Calculated properties

Formula, Case, Method, Remark, Result
"hydroxylated wurtzite ZnO(0001), with 5.6 bridging OH per nm²", "N atom (in C8H21N2Sn; bonded to 2 C and Sn, and to Zn of the surface; one of 2 alike) of the adsorbed product of the step O-H* + Sn(tBu)(NMe2)3 → O-Sn(tBu)(NMe2)2* + HNMe2, coverage 0.92 per nm²", r²SCAN+rVV10, the slab has an unscreened polarization field; the product may have lower forms, bond length N-C 1.46 Å; bond length N-Sn 2.20 Å; bond length N-Zn (to the surface) 2.08 Å; height above the adsorbate-free surface's top heavy atom 0.8 Å
α-cristobalite SiO2(101) surface with 4.9 single silanol groups per nm², "N atom (in C4H12N2P; bonded to 2 C and P; one of 2 alike) of the adsorbed product of the step O-H* + P(NMe2)3 → O-P(NMe2)2* + HNMe2, at a coverage of 0.61/nm²", r²SCAN+rVV10, the product may have lower forms, bond length N-C 1.46 Å; bond length N-P 1.67 Å; height above the adsorbate-free surface's top heavy atom 1.6 Å
pristine tungsten (110) substrate, "N atom (bonded to 2 C and Si) of intact adsorbed SiH3(NiPr2), at a coverage of 0.88/nm²", r²SCAN+rVV10, "partly dissociated, with a bond stretched by over 18%; at best metastable, as a reacted form is lower", bond length N-C 1.48 Å; bond length N-Si 1.70 Å; height above the adsorbate-free surface's top heavy atom 3.6 Å